Computed values

crystal, symmetry, system, theory, remark, result
zinc-blende AlP, -, "substitutional C impurity at the Al site, charge state +1, free-carrier scattering neglected, defect concentration 1 × 10²⁰ cm⁻³", PBEsol (partly with r2SCAN force constants) + T-matrix and Boltzmann transport, the same calculation in r2SCAN missed its lab check on dopants that give free carriers, LTC at 300 K with the defect modelled solely by its mass difference ΔM 75.5 W/m·K
bixbyite In2O3, -, "substitutional C impurity at the O site, charge state -1, 1 unpaired electron, free-carrier scattering neglected, defect concentration 1 × 10²⁰ cm⁻³", PBEsol (partly with r2SCAN force constants) + T-matrix and Boltzmann transport, the same calculation in r2SCAN missed its lab check on dopants that give free carriers; leaves out scattering by the defect's spin or reorientation; the change in the bonds probably reaches beyond the atoms calculated, LTC at 300 K with the defect modelled solely by its mass difference ΔM 12.8 W/m·K
4H-SiC, P63mc, "Hf on C's site, 4H polytype, hexagonal (h) C site, charge +2, Hf relaxed off the site, like an interstitial beside a vacancy, no free-carrier scattering, averaged over directions", r2SCAN + T-matrix and Boltzmann transport, this method missed its lab check on dopants that give free carriers; the defect's scattering is probably a little low, lattice contribution to the thermal conductivity at 300 K with 1 × 10¹⁷ defects per cm³ 421 W/m·K; phonon thermal conductivity at 300 K and a defect density of 1 × 10¹⁸ cm⁻³ 375 W/m·K; phonon contribution to the thermal conductivity at 300 K with 1 × 10¹⁹ defects per cm³ 241 W/m·K; κ_latt(300 K) at a defect concentration of 1×10²⁰ cm⁻³ 94.1 W/m·K
GaAs, -, "interstitial Fe atom, charge state 0, 2 unpaired spins, defect concentration 1e20 cm⁻³", HSE06 (partly with r2SCAN force constants) + T-matrix and Boltzmann transport, the same calculation in r2SCAN missed its lab check; leaves out scattering by the defect's spin or reorientation, phonon thermal conductivity kph at 300 K for a Casimir length of 20 nm 6.13 W/m·K; phonon thermal conductivity kph at 300 K for a Casimir length of 100 nm 12.5 W/m·K; phonon thermal conductivity kph at 300 K for a Casimir length of 1000 nm 22.0 W/m·K
monoclinic HfO2, -, "V_O, fourfold O site, neutral, 1e20 defects/cm³, axes a < b < c", HSE06 (partly with r2SCAN force constants) + T-matrix and Boltzmann transport, the same calculation in r2SCAN missed its lab check; the host's anharmonic force constants fit less well than usual; a lower structure may have been missed; this charge state may not be the stable one, lattice thermal conductivity κ_lat in the [100] direction at 300 K 12.7 W/m·K; lattice thermal conductivity along the b axis at 300 K 13.4 W/m·K; lattice thermal conductivity κL along c* at 300 K 10.8 W/m·K
β-Si3N4, P63/m, "H on N's site, 2c (on the threefold axis) N site, charge +2, no free-carrier scattering, 1e20 defects/cm³, averaged over directions", r2SCAN + T-matrix and Boltzmann transport, "this method missed its lab check on dopants that give free carriers; the defect's scattering is probably a little low; this method makes the pure crystal's conductivity far too high; rough, as a distortion around the defect is nearly unstable", phonon thermal conductivity kph at 300 K for a Casimir length of 20 nm 18.3 W/m·K; phonon thermal conductivity kph at 300 K for a Casimir length of 100 nm 36.0 W/m·K; phonon thermal conductivity kph at 300 K for a Casimir length of 1000 nm 63.6 W/m·K
c-BN, -, "substitutional Si impurity at the N site, q = +2, S = 3/2, without phonon–carrier scattering, n_def = 1×10²⁰ cm⁻³", PBEsol (partly with r2SCAN force constants) + T-matrix and Boltzmann transport, "the same calculation in r2SCAN missed its lab check on dopants that give free carriers; leaves out scattering by the defect's spin or reorientation; from a small supercell, whose images affect the defect strongly", LTC at 300 K with the defect modelled solely by its mass difference ΔM 619 W/m·K
ZnInGaO4, R3m, "Sc on In's site, ordered model, neutral, averaged over directions", PBEsol (partly with r2SCAN force constants) + T-matrix and Boltzmann transport, "the same calculation in r2SCAN missed its lab check; the real, disordered material conducts heat much less well", "lattice contribution to the thermal conductivity at 300 K with 1 × 10¹⁷ defects per cm³ 23.2 W/m·K; phonon thermal conductivity at 300 K and a defect density of 1 × 10¹⁸ cm⁻³ 23.2 W/m·K; phonon contribution to the thermal conductivity at 300 K with 1 × 10¹⁹ defects per cm³ 23.1 W/m·K; κ_latt(300 K) at a defect concentration of 1×10²⁰ cm⁻³ 22.0 W/m·K; lattice thermal conductivity κL (300 K, 1e21 defects/cm³) 17.2 W/m·K"
beta-Ga2O3, C2/m, "interstitial F atom, 1E20 defects/cm3, charge -1 each, free-carrier scattering off, lattice constants b < c < a", r2SCAN + T-matrix and Boltzmann transport, this method missed its lab check on dopants that give free carriers; the defect's scattering is probably a little low, lattice thermal conductivity κ_lat in the [100] direction at 300 K 12.6 W/m·K; lattice thermal conductivity along the b axis at 300 K 19.5 W/m·K; lattice thermal conductivity κL along c* at 300 K 16.3 W/m·K
diamond (C), -, "Ca on a lattice site, charge state -1, 1 unpaired electron, free-carrier scattering neglected, defect concentration 1 × 10²⁰ cm⁻³", r2SCAN + T-matrix and Boltzmann transport, this method missed its lab check on dopants that give free carriers; leaves out scattering by the defect's spin or reorientation, phonon thermal conductivity kph at 300 K for a Casimir length of 20 nm 59.6 W/m·K; phonon thermal conductivity kph at 300 K for a Casimir length of 100 nm 151 W/m·K; phonon thermal conductivity kph at 300 K for a Casimir length of 1000 nm 265 W/m·K
wurtzite AlN, P63mc, "Fe on Al's site, charge +1, 4 unpaired electrons, no free-carrier scattering, 1e20 defects/cm³", PBEsol (partly with r2SCAN force constants) + T-matrix and Boltzmann transport, the same calculation in r2SCAN missed its lab check on dopants that give free carriers; the defect's scattering is probably a little low; leaves out scattering by the defect's spin or reorientation; the force constants are rough; sensitive to a small gap between the defect's levels, phonon thermal conductivity normal to the c-axis at 300 K 123 W/m·K; lattice thermal conductivity along the c axis at 300 K 125 W/m·K
MgO, -, "substitutional In impurity at the Mg site, charge state +1, free-carrier scattering neglected, defect concentration 1 × 10²⁰ cm⁻³", r2SCAN + T-matrix and Boltzmann transport, this method missed its lab check on dopants that give free carriers; the defect's scattering is probably a little low, LTC at 300 K with the defect modelled solely by changes in interatomic force constants 49.7 W/m·K
zinc-blende AlAs, F-43m, "Ge on As's site, charge -1, no free-carrier scattering, 1e20 defects/cm³", r2SCAN + T-matrix and Boltzmann transport, this method missed its lab check on dopants that give free carriers; the defect's scattering is probably a little low; the change in the bonds probably reaches beyond the atoms calculated, phonon thermal conductivity kph at 300 K for a Casimir length of 20 nm 8.77 W/m·K; phonon thermal conductivity kph at 300 K for a Casimir length of 100 nm 23.8 W/m·K; phonon thermal conductivity kph at 300 K for a Casimir length of 1000 nm 56.2 W/m·K
InAs, -, "substitutional Mg impurity at the In site, charge state -1, free-carrier scattering neglected, defect concentration 1 × 10²⁰ cm⁻³", HSE06 (partly with r2SCAN force constants) + T-matrix and Boltzmann transport, the same calculation in r2SCAN missed its lab check on dopants that give free carriers; the defect's scattering is probably a little low; the change in the bonds probably reaches beyond the atoms calculated, LTC at 300 K with the defect modelled solely by changes in interatomic force constants 22.4 W/m·K
zinc-blende BP, -, "substitutional Zr impurity at the B site, 1E20 defects/cm3 of charge +1, Zr relaxes away from the ideal site, phonon scattering by carriers not included", HSE06 (partly with r2SCAN force constants) + T-matrix and Boltzmann transport, "the same calculation in r2SCAN missed its lab check on dopants that give free carriers; from a small supercell, whose images affect the defect strongly", phonon thermal conductivity kph at 300 K for a Casimir length of 20 nm 24.2 W/m·K; phonon thermal conductivity kph at 300 K for a Casimir length of 100 nm 47.2 W/m·K; phonon thermal conductivity kph at 300 K for a Casimir length of 1000 nm 71.7 W/m·K
ZnO, -, "interstitial H atom, defect charge +1, conc. 1E20 cm-3, w/o free-carrier scattering, directional avg.", r2SCAN + T-matrix and Boltzmann transport, "this method missed its lab check on dopants that give free carriers; the defect's scattering is probably a little low; rough, as an atom is too loosely held to be harmonic", lattice thermal conductivity κL at 300 K with the defect modeled as a massless force-constant perturbation 28.3 W/m·K